crystal	case	functional	remark	result
ZrO2:Sr (6.25 cat%) in the monoclinic P21/c phase with compensating V_O on 3.12% of sites	in-plane cell vectors of the polar phase's (001) plane scaled by 0% biaxial strain, own orientation of lowest energy, one special quasi-random Zr30Sr2O62 cell	r²SCAN+rVV10	-	effective coordination number of Sr 5.7; mean bond length of Sr 2.392 Å; effective coordination number of Zr 6.5; mean bond length of Zr 2.135 Å; effective coordination number of O 3.3; mean bond length of O 2.140 Å
Sr-doped polar orthorhombic HfO2 (Pca2₁) with Sr on 3.12% of cation sites and charge-compensating vacancies on 1.56% of O sites	(111) film, +2% biaxial strain, one Hf31SrO63 SQS	r²SCAN+rVV10	-	effective coordination number of Sr 6.3; mean bond length of Sr 2.450 Å; effective coordination number of Hf 6.6; mean bond length of Hf 2.137 Å; effective coordination number of O 3.3; mean bond length of O 2.139 Å
perovskite-type SrTiO3 with 2 Nd and 1 vacancy, both on the Sr sublattice, per 4 formula units	lowest-energy configuration found, relaxed to zero stress, space group Cm	r²SCAN+rVV10	not checked against measurements	effective coordination number of Sr 10.1; largest displacement of Sr from its ideal site 0.08 Å; mean bond length of Ti 1.943 Å; shortest bond of Ti 1.857 Å; effective coordination number of Ti 5.8; largest displacement of Ti from its ideal site 0.11 Å
anatase-phase TiO2 with 2 Sr substituted for Ti and 2 O atoms removed in a cell of 8 formula units	lowest-energy configuration in the search, zero-stress geometry, symmetry P-1	r²SCAN+rVV10	not checked against measurements; the anatase cell is probably only metastable; the anatase cell is partly reconstructed	effective coordination number of Sr 5.9; largest displacement of Sr from its ideal site 0.74 Å; largest displacement of O from its ideal site 1.41 Å
Hf0.5Zr0.5O2:Sr (3.12 cat%) in the monoclinic P21/c phase with compensating V_O on 1.56% of sites	in-plane cell vectors of the polar phase's (001) plane scaled by -3% biaxial strain, own orientation of lowest energy, one special quasi-random Zr16Hf15SrO63 cell	r²SCAN+rVV10	-	effective coordination number of Sr 5.4; mean bond length of Sr 2.382 Å; effective coordination number of Hf 6.5; mean bond length of Hf 2.098 Å; effective coordination number of Zr 6.5; mean bond length of Zr 2.111 Å
ZrO2:Sr (3.12 cat%) in the monoclinic P21/c phase with compensating V_O on 1.56% of sites	in-plane cell vectors of the polar phase's (001) plane scaled by -2% biaxial strain, own orientation of lowest energy, one special quasi-random Zr31SrO63 cell	r²SCAN+rVV10	-	effective coordination number of Sr 5.5; mean bond length of Sr 2.389 Å; effective coordination number of Zr 6.5; mean bond length of Zr 2.121 Å; effective coordination number of O 3.3; mean bond length of O 2.122 Å
strontium and molybdenum co-doped ZrO2, monoclinic P21/c polymorph, 3.12% and 3.12% of cation sites respectively	zero stress, one Zr30SrMoO64 special quasirandom structure (SQS)	r²SCAN+rVV10	-	effective coordination number of Sr 6.8; mean bond length of Sr 2.375 Å; effective coordination number of Zr 6.7; mean bond length of Zr 2.142 Å; effective coordination number of Mo 5.9; mean bond length of Mo 1.959 Å
Sr-doped polar orthorhombic HfO2 (Pca2₁) with Sr on 6.25% of cation sites and charge-compensating vacancies on 3.12% of O sites	(001) film, +2% biaxial strain, one Hf30Sr2O62 SQS	r²SCAN+rVV10	-	effective coordination number of Sr 6.2; mean bond length of Sr 2.466 Å; effective coordination number of Hf 6.4; mean bond length of Hf 2.134 Å; effective coordination number of O 3.2; mean bond length of O 2.138 Å
ZrO2:Sr (6.25 cat%) in the monoclinic P21/c phase with compensating V_O on 3.12% of sites	zero stress, one Zr30Sr2O62 special quasirandom structure (SQS)	r²SCAN+rVV10	-	effective coordination number of Sr 5.7; mean bond length of Sr 2.390 Å; effective coordination number of Zr 6.5; mean bond length of Zr 2.136 Å; effective coordination number of O 3.3; mean bond length of O 2.143 Å
Ruddlesden-Popper Sr3Ti2O7 with 1 Sr replaced by La and 1 Ti replaced by Al per 2 formula units	lowest arrangement found, stress-free, space group Amm2	r²SCAN+rVV10	not checked against measurements	effective coordination number of Sr 10.0; largest displacement of Sr from its ideal site 0.05 Å; mean bond length of Ti 1.943 Å; shortest bond of Ti 1.888 Å; effective coordination number of Ti 5.8; largest displacement of Ti from its ideal site 0.07 Å
perovskite SrTiO3:Ba (1 Ba_Sr per 4 f.u.)	(110) film clamped to the lattice of SrRuO3, space group Pm	r²SCAN+rVV10	not checked against measurements; functionals give different space groups; for one orientation of the dopants	effective coordination number of Sr 11.9; largest displacement of Sr from its ideal site 0.08 Å; mean bond length of Ti 1.951 Å; shortest bond of Ti 1.896 Å; effective coordination number of Ti 5.8; largest displacement of Ti from its ideal site 0.10 Å
Sr-doped polar orthorhombic Hf0.5Zr0.5O2 (Pca2₁) with Sr on 6.25% of cation sites and charge-compensating vacancies on 3.12% of O sites	zero stress, one Hf15Zr15Sr2O62 special quasirandom structure (SQS)	r²SCAN+rVV10	-	effective coordination number of Sr 6.2; mean bond length of Sr 2.452 Å; effective coordination number of Hf 6.6; mean bond length of Hf 2.126 Å; effective coordination number of Zr 6.4; mean bond length of Zr 2.138 Å
Ruddlesden-Popper Sr3Ti2O7 with 4 Sr replaced by Ba per 2 formula units	lowest arrangement found, stress-free, space group Fmm2	r²SCAN+rVV10	not checked against measurements	effective coordination number of Sr 11.9; largest displacement of Sr from its ideal site 0.07 Å; mean bond length of Ti 1.965 Å; shortest bond of Ti 1.920 Å; effective coordination number of Ti 5.9; largest displacement of Ti from its ideal site 0.10 Å